Within r2SCAN+rVV10 with HSE06 band edges, the strontium bismuth nitride Sr3BiN [Pm-3m, #221] is found to have a Fermi-level limit for hole doping measured upward from the top of the valence band of 0.03 eV and an n-type pinning energy below the conduction band minimum of -0.93 eV.
Within r2SCAN+rVV10 with HSE06 band edges, GeSb2Te4 [R3m] (remark: Its two limits cross in one growth, so at every Fermi level some native defect's formation energy is below zero, and by these energies the crystal would disorder or decompose in that growth) is found to have a Fermi-level limit for hole doping measured upward from the top of the valence band of -0.04 eV and an n-type pinning energy below the conduction band minimum of 0.56 eV.
the magnesium copper arsenide MgCuAs [P4/nmm, #129] was studied in r2SCAN with HSE06 band edges, where its Fermi-level limit for hole doping measured upward from the top of the valence band equals -1.11 eV and its n-type pinning energy below the conduction band minimum equals 0.48 eV.
the silver mercury aluminum telluride AgHg2AlTe4 [I-42m, #121] was studied in r2SCAN+rVV10 with HSE06 band edges, where its Fermi-level limit for hole doping measured upward from the top of the valence band equals 0.29 eV and its n-type pinning energy below the conduction band minimum equals 0.16 eV.
Within r2SCAN+rVV10 with HSE06 band edges, the barium calcium aluminum arsenide Ba2CaAl2As4 [C2/m, #12] (remark: only lower bounds) is found to have a Fermi-level limit for hole doping measured upward from the top of the valence band of -0.76 eV and an n-type pinning energy below the conduction band minimum of -0.58 eV.
the lithium oxide Li2O2 [C2/m, #12] was studied in r2SCAN with HSE06 band edges (remark: only lower bounds), where its Fermi-level limit for hole doping measured upward from the top of the valence band equals -0.08 eV and its n-type pinning energy below the conduction band minimum equals 2.47 eV.
Cd2GeSiP4 [I-4] was studied in r2SCAN with HSE06 band edges, where its Fermi-level limit for hole doping measured upward from the top of the valence band equals 0.01 eV and its n-type pinning energy below the conduction band minimum equals 0.27 eV.
Within r2SCAN with HSE06 band edges, the cadmium phosphide CdP4 [P21/c, #14] is found to have a Fermi-level limit for hole doping measured upward from the top of the valence band of -0.99 eV and an n-type pinning energy below the conduction band minimum of 0.15 eV.
Within r2SCAN with HSE06 band edges, BaSr4Au2O8 [I4/mmm] is found to have a Fermi-level limit for hole doping measured upward from the top of the valence band of 0.29 eV and an n-type pinning energy below the conduction band minimum of 0.94 eV.
the scandium carbide Sc4C3 [I-43d, #220] was studied in r2SCAN with HSE06 band edges, where its Fermi-level limit for hole doping measured upward from the top of the valence band equals -0.53 eV and its n-type pinning energy below the conduction band minimum equals -0.29 eV.
Within r2SCAN with HSE06 band edges, α-Al2O3 [R-3c, #167] is found to have a Fermi-level limit for hole doping measured upward from the top of the valence band of 0.86 eV and an n-type pinning energy below the conduction band minimum of 1.54 eV.
Within r2SCAN with HSE06 band edges, the cadmium zinc oxide Cd2ZnO3 [Imm2, #44] is found to have a Fermi-level limit for hole doping measured upward from the top of the valence band of 0.26 eV and an n-type pinning energy below the conduction band minimum of -2.49 eV.
Within r2SCAN+rVV10 with HSE06 band edges, the potassium protactinium tin sulfide K3PaSn2S6 [C2/m, #12] is found to have a Fermi-level limit for hole doping measured upward from the top of the valence band of 0.28 eV and an n-type pinning energy below the conduction band minimum of 1.04 eV.
Within r2SCAN with HSE06 band edges, Y2ZnS4 [Pnma] is found to have a Fermi-level limit for hole doping measured upward from the top of the valence band of 0.53 eV and an n-type pinning energy below the conduction band minimum of 0.34 eV.
Within r2SCAN with HSE06 band edges, the gallium vanadium oxide GaVO4 [C2/m, #12] (remark: only lower bounds) is found to have a Fermi-level limit for hole doping measured upward from the top of the valence band of 2.15 eV and an n-type pinning energy below the conduction band minimum of 0.41 eV.
Within r2SCAN+rVV10 with HSE06 band edges, Ag2SnSe3 [Imm2] is found to have a Fermi-level limit for hole doping measured upward from the top of the valence band of -0.43 eV and an n-type pinning energy below the conduction band minimum of -0.49 eV.
Within r2SCAN with HSE06 band edges, InSiP3 [Pnma, #62] is found to have a Fermi-level limit for hole doping measured upward from the top of the valence band of -0.79 eV and an n-type pinning energy below the conduction band minimum of -0.19 eV.
La2O2(SO4) [C2/c, #15] was studied in r2SCAN with HSE06 band edges, where its Fermi-level limit for hole doping measured upward from the top of the valence band equals 1.09 eV and its n-type pinning energy below the conduction band minimum equals 2.34 eV.
the barium tungsten oxide BaWO4 [P21/c, #14] was studied in r2SCAN with HSE06 band edges (remark: only lower bounds), where its Fermi-level limit for hole doping measured upward from the top of the valence band equals 1.56 eV and its n-type pinning energy below the conduction band minimum equals 0.46 eV.
Within r2SCAN with HSE06 band edges, tetragonal perovskite SrZrO3 (remark: The perfect crystal gains by a distortion that a defect or a carrier set off in another calculation, so it is probably unstable at 0 K, and these numbers are for the undistorted form) is found to have a Fermi-level limit for hole doping measured upward from the top of the valence band of 1.07 eV.
Within r2SCAN with HSE06 band edges, BeCN2 [I-4m2, #119] is found to have a Fermi-level limit for hole doping measured upward from the top of the valence band of 0.63 eV and an n-type pinning energy below the conduction band minimum of 1.51 eV.
Within r2SCAN+rVV10 with HSE06 band edges, the hafnium sulfide HfS2 [R-3m, #166] is found to have a Fermi-level limit for hole doping measured upward from the top of the valence band of 0.38 eV and an n-type pinning energy below the conduction band minimum of -1.08 eV.
Within r2SCAN with HSE06 band edges, α-SrSiO3 [C2/c, #15] (remark: only lower bounds) is found to have a Fermi-level limit for hole doping measured upward from the top of the valence band of 1.05 eV and an n-type pinning energy below the conduction band minimum of 0.26 eV.
post-aragonite BaCO3 was studied in r2SCAN with HSE06 band edges (remark: only lower bounds), where its Fermi-level limit for hole doping measured upward from the top of the valence band equals 0.88 eV and its n-type pinning energy below the conduction band minimum equals 1.74 eV.